According to r2SCAN meta-GGA, Hg4S3Se (space group Pmn21) has a heat of formation of -0.23 eV per atom.
At the r2SCAN meta-GGA level, TeAsBr (space group P6₃mc, No. 186) (remark: doubtful: it includes the strain energy of another functional's geometry) shows a heat of formation of -0.31 eV per atom.
According to rev-vdW-DF2, NaYIn2Cl6 (space group R3) has a heat of formation of -1.79 eV per atom.
According to DFT-LDA, MgCdSSe (space group Pmc21) (remark: doubtful: it includes the strain energy of another functional's geometry) has a heat of formation of -0.98 eV per atom.
According to r2SCAN meta-GGA, MgIn2SeSTe2 (space group P1) has a heat of formation of -0.79 eV per atom.
According to r²SCAN+rVV10, RhCoP (space group F-43m, No. 216) has a heat of formation of -0.61 eV per atom.
According to r2SCAN meta-GGA, Sc₃PdN (space group I4/mcm, No. 140) has a heat of formation of -1.26 eV per atom.
At the DFT-LDA level, GaAl₂P₃ (space group Cmc2₁, No. 36) shows a heat of formation of -0.53 eV per atom.
According to SCAN, TaTi₅C₆ (space group P-3m1, No. 164) (remark: doubtful: it includes the strain energy of another functional's geometry) has a heat of formation of -0.99 eV per atom.
According to r2SCAN meta-GGA, CrTiSiC₃ (space group P3m1, No. 156) has a heat of formation of -0.02 eV per atom.
According to DFT (PBEsol), Hf₃Co (space group P4/mmm, No. 123) has a heat of formation of -0.17 eV per atom.
At the HSE06 hybrid DFT level, LaAlH₆ (space group Fm-3m, No. 225) shows a heat of formation of -0.14 eV per atom.